Simulation summary

With HSE06 hybrid DFT, we obtain for Na2AgAuTe2 (P-6m2) an electronic density of states near the Fermi level (within about 0.2 eV) of 0.017 states/eV per atom.
With optPBE-vdW, we obtain for a neutral Al vacancy in Sc4Cu2GaAl (R-3m) (32-atom cell) an electronic density of states near the Fermi level (within about 0.4 eV) of 0.907 states/eV per atom.
Calculations on an atomically thin sheet of low-temperature chromium triiodide (2 layers) with DFT-LDA yield an EA of 4.97 eV.
With GW (G0W0@r2SCAN), we obtain for Br substituting for S in Cs2TaSI5 (I4mm) (1 in 4) a calculated largest gap near E_F of 1.325 eV and a calculated E_gap (HOMO-LUMO) of 1.188 eV.
With r2SCAN meta-GGA, we obtain for Hg substituting for Cu (site 1 of 2) in famatinite Cu3SbS4 (I-42m) (1 in 12) a lattice constant a of 5.442 Å, a unit cell dimension c of 10.79 Å, an average distance from the dopant site to its 4 nearest neighbors of 2.557 Å and a volumetric strain based on volume per atom of 3.167 %.
With r2SCAN meta-GGA, we obtain for W_Hf (3-fold site) in Hf3N4Sc2 (P-3m1, No. 164) (1 in 12) a lattice constant a of 3.184 Å, a unit cell dimension c of 12.91 Å, an average distance from the dopant site to its 3 nearest neighbors of 2.246 Å and a volumetric strain based on volume per atom of -1.431 %.
With r2SCAN meta-GGA, we obtain for Ge4La2RhRu3 (P-4m2, No. 115) an electronic density of states near the Fermi level (within about 0.4 eV) of 0.428 states/eV per atom.
Calculations on the (110) surface of GaAlNAs (P2221) (3.6 Å film) with HSEsol yield a calculated VBM–CBM gap of 3.02 eV.
With r2SCAN meta-GGA, we obtain for V_S^{0} (site 2 of 3) in Ba2Bi2S5 (C2/m, No. 12) (36-atom cell) a maximum host-atom displacement of 0.631 Å.
Calculations on CSnY2(10-10) (P63/mmc, No. 194) (15.5 Å film) with r2SCAN meta-GGA yield a calculated VBM–CBM gap of 0.00 eV.
Calculations on Ag_Rh in cubic Laves phase LaRh2 (1 in 16) with DFT-LDA (remark: doubtful: the average over energy may be far from the value at the Fermi level itself, and can even change the other way) yield an electronic density of states near the Fermi level (within about 0.4 eV) of 0.640 states/eV per atom.
Calculations on Na_Bi in kawazulite (Bi2SeTe2) (1 in 14) with rVV10 yield a substitution energy E_sub of 0.16 eV.
With EV93, we obtain for the (001) facet of HgS (mercury sulfide) (Pmmn, No. 59) (12.4 Å film) an E_vac − E_F of 4.89 eV.
With HSE06 hybrid DFT, we obtain for La4O10PbSn (P2/m, No. 10) an average distance d_avg from Sn to the 6 nearest atoms of 2.124 Å and an average distance d_avg from Pb to the 6 nearest atoms of 2.195 Å.
With r2SCAN meta-GGA, we obtain for W3RuIr2 (P4/mmm) a calculated VBM–CBM gap of 0.00 eV.
With r2SCAN+D3(BJ), we obtain for a sheet of YInI6 (C2) (1 layer) a valence band maximum below the vacuum level of 6.77 eV.
With HSE06 hybrid DFT, we obtain for HLuOS (P21/m, No. 11) a calculated VBM–CBM gap of 3.80 eV.
With TM, we obtain for AgAs8La4Ni6Pd (I-42m, No. 121) (remark: doubtful: the average over energy may be far from the value at the Fermi level itself, and can even change the other way) an electronic density of states near the Fermi level (within about 0.4 eV) of 0.466 states/eV per atom.
With r2SCAN meta-GGA, we obtain for Mg substituting for Bi in SrPd2Bi (R-3m) (1 in 8) a substitution energy E_sub of 0.10 eV.
With r2SCAN meta-GGA, we obtain for Hf_Ca (site 2 of 3) in AuCa5Si2 (Fmmm, No. 69) (1 in 20) an electronic density of states near the Fermi level (within about 0.4 eV) of 0.529 states/eV per atom.
Calculations on Ru5ScZr4(110) (P4/mmm, No. 123) (9.1 Å film) with vdW-DF-cx yield an E_vac − E_F of 3.84 eV.
With PET-OMat-S (machine-learned potential), we obtain for Al substituting for Si in Cu2FeSiSe4 (Fmm2) (1 in 4) a substitution energy E_sub of -1.25 eV.
With r2SCAN-L, we obtain for Ta substituting for Nb in NbCrN (P4/nmm) (1 in 8) a substitution energy E_sub of 0.01 eV.
With PBEsol+DMFT, we obtain for ClI5K2Mn (I4mm, No. 107) a calculated VBM–CBM gap of 0.34 eV.
With HSE06 hybrid DFT, we obtain for Ta substituting for V in NbVO5 (P21/m) (12.5% Ta) a lattice constant a of 4.045 Å, a lattice parameter b of 3.706 Å, a unit cell dimension c of 12.30 Å, an average distance from the dopant site to its 5 nearest neighbors of 1.937 Å and a volumetric strain based on volume per atom of 0.445 %.
Calculations on V_Ta^{0} (site 1 of 3) in FeMo4Ta5 (P4/mmm, No. 123) (40-atom cell) with GGA-PBEsol (remark: doubtful) yield a net μ_spin per cell of 2.032 μB.
Calculations on Hf4O4Ti3Zr (Cm, No. 8) with MACE-MPA-0 (machine-learned potential) yield a Hill-averaged shear modulus G_H of 67.98 GPa, a polycrystalline Young's modulus (Hill) of 180.6 GPa, a Γ-point frequency of the computational cell's topmost phonon branch of 378.5 cm^-1, an enthalpy of mixing ΔH_mix from the P2/m end members HfTiO and HfZrO of 16.42 meV atom⁻¹, an isotropic Poisson ratio (VRH) of 0.328 and a polycrystalline P-wave velocity of 5.220 km s⁻¹.
With HSE06 hybrid DFT, we obtain for Hf4Ni2PdPtSi4 (Pm, No. 6) a calculated VBM–CBM gap of 0.86 eV.
With r2SCAN meta-GGA, we obtain for Si_Al in Al4NiZn (Fddd, No. 70) (1 in 16) a substitution energy E_sub of 0.21 eV.
Calculations on V_Mo^{0} (next to 1 Al, 10 Mo and 3 Ti) in AlMo6Ti (C2/m, No. 12) (24-atom cell, from the pure elements) with TM (remark: doubtful: it includes the strain energy of another functional's geometry) yield a formation energy of 3.87 eV.
Calculations on HfSc2Ru2Ga (I4/mmm) with PET-OMAD-S (machine-learned potential) yield a shear sound speed (polycrystalline) of 2.765 km s⁻¹ and a θ_D from elastic constants of 358.0 K.
Calculations on Co5Ir4(100) (I4/mmm, No. 139) (7.7 Å film) with GGA-PBEsol yield a total magnetic moment per atom of 0.93 μ_B/atom.